With r²SCAN, we obtain for an O atom (bonded to 2 In and 2 Zn; 3.58 Å from the defect) at interstitial H (charge +1; as a hydroxyl; nearest metals Ga at 2.5 Å, Zn at 2.5 Å, Zn at 2.9 Å, In at 3.1 Å and In at 3.4 Å) in amorphous InGaZnO4 of low density (5.24 g/cm³) (remark: such values missed their lab check; a learned potential made the glass) a ¹⁷O NMR quadrupolar coupling parameter C_Q of 1.98 MHz and a quadrupolar asymmetry parameter η_Q of 0.33.